Simulation summary

We ran PBE+D3 on wakefieldite (yttrium vanadate) and found that its NAC-corrected ω_max at Γ is 941 cm-1.
When zinc-blende ZnSe (space group F-43m) is calculated with PBEsol, the NAC-corrected ω_max at Γ is 246 cm-1 and the ωLO(q → 0) is 246 cm-1. When it is measured, the zone-centre LO phonon is 253 cm⁻¹ (Raman scattering).